Computed values

HSE06 (partly with r2SCAN force constants) + T-matrix and Boltzmann transport gives the Cl interstitial (Cl_i) in 4H-SiC (4H polytype, charge +1, no free-carrier scattering, 1e20 defects/cm³) (remark: the same calculation in r2SCAN missed its lab check on dopants that give free carriers; the defect's scattering is probably a little low) a mean phonon-defect scattering rate (2 THz) of 0.20 ns⁻¹, a mean phonon-defect scattering rate (3 THz) of 1.5 ns⁻¹, a mean phonon-defect scattering rate (4 THz) of 16 ns⁻¹, a mean phonon-defect scattering rate (6 THz) of 92 ns⁻¹, a mean phonon-defect scattering rate (8 THz) of 110 ns⁻¹ and a mean phonon-defect scattering rate (12 THz) of 92 ns⁻¹.
PBEsol (partly with r2SCAN force constants) + T-matrix and Boltzmann transport gives Mg on the Hf site (Mg_Hf) in monoclinic HfO2 (P21/c) (charge +1, 1 unpaired electron, no free-carrier scattering, 1e20 defects/cm³) (remark: the same calculation in r2SCAN missed its lab check on dopants that give free carriers; the defect's scattering is probably a little low; leaves out scattering by the defect's spin or reorientation; the host's anharmonic force constants fit less well than usual; rough, as a distortion around the defect is nearly unstable) a mean phonon-defect scattering rate (1.5 THz) of 120 ns⁻¹, a mean phonon-defect scattering rate (2 THz) of 140 ns⁻¹, a mean phonon-defect scattering rate (3 THz) of 84 ns⁻¹, a mean phonon-defect scattering rate (4 THz) of 110 ns⁻¹, a mean phonon-defect scattering rate (6 THz) of 140 ns⁻¹ and a mean phonon-defect scattering rate (8 THz) of 140 ns⁻¹.
r2SCAN + T-matrix and Boltzmann transport gives Nb on the Zn site (Nb_Zn) in GaInZnO4 (R3m) (ordered model, charge +3, no free-carrier scattering, 1e20 defects/cm³) (remark: this method missed its lab check on dopants that give free carriers; the defect's scattering is probably a little low; the real, disordered material conducts heat much less well) a mean phonon-defect scattering rate (0.5 THz) of 0.065 ns⁻¹, a mean phonon-defect scattering rate (1 THz) of 1.7 ns⁻¹ and a mean phonon-defect scattering rate (2 THz) of 180 ns⁻¹.
PBEsol (partly with r2SCAN force constants) + T-matrix and Boltzmann transport predicts that Cd on the In site (Cd_In) in bixbyite In2O3 (Ia-3) (C2-symmetric In site, charge -1, no free-carrier scattering, 1e20 defects/cm³) (remark: the same calculation in r2SCAN missed its lab check on dopants that give free carriers; the defect's scattering is probably a little low) has a mean phonon-defect scattering rate (0.5 THz) of 0.0050 ns⁻¹, a mean phonon-defect scattering rate (1 THz) of 0.084 ns⁻¹, a mean phonon-defect scattering rate (1.5 THz) of 0.52 ns⁻¹, a mean phonon-defect scattering rate (2 THz) of 2.8 ns⁻¹, a mean phonon-defect scattering rate (3 THz) of 21 ns⁻¹ and a mean phonon-defect scattering rate (4 THz) of 22 ns⁻¹.
HSE06 (partly with r2SCAN force constants) + T-matrix and Boltzmann transport gives Ba on Zn's site in wurtzite ZnO (P63mc) (neutral, 1e20 defects/cm³) (remark: the same calculation in r2SCAN missed its lab check; the longest shear waves are probably too slow) a mean phonon-defect scattering rate (0.5 THz) of 0.13 ns⁻¹ and a mean phonon-defect scattering rate (1 THz) of 4.0 ns⁻¹.
HSE06 (partly with r2SCAN force constants) + T-matrix and Boltzmann transport gives the N interstitial (N_i) in c-BP (charge -1, no free-carrier scattering, 1e20 defects/cm³) (remark: the same calculation in r2SCAN missed its lab check on dopants that give free carriers; from a small supercell, whose images affect the defect strongly; rough, as an atom is too loosely held to be harmonic) a mean phonon-defect scattering rate (1.5 THz) of 0.13 ns⁻¹, a mean phonon-defect scattering rate (2 THz) of 42 ns⁻¹, a mean phonon-defect scattering rate (3 THz) of 0.61 ns⁻¹, a mean phonon-defect scattering rate (4 THz) of 2.0 ns⁻¹, a mean phonon-defect scattering rate (6 THz) of 42 ns⁻¹ and a mean phonon-defect scattering rate (8 THz) of 79 ns⁻¹.
r2SCAN + T-matrix and Boltzmann transport predicts that a substitutional bismuth impurity at the aluminum site in α-Al$_2$O$_3$ ([defect] = 1×10²⁰ cm⁻³, q = +2, ignoring scattering from mobile carriers) (remark: this method missed its lab check on dopants that give free carriers; the defect's scattering is probably a little low) has a mean phonon-defect scattering rate (2 THz) of 6.6 ns⁻¹, a mean phonon-defect scattering rate (3 THz) of 140 ns⁻¹, a mean phonon-defect scattering rate (4 THz) of 510 ns⁻¹, a mean phonon-defect scattering rate (6 THz) of 120 ns⁻¹, a mean phonon-defect scattering rate (8 THz) of 140 ns⁻¹ and a mean phonon-defect scattering rate (12 THz) of 180 ns⁻¹.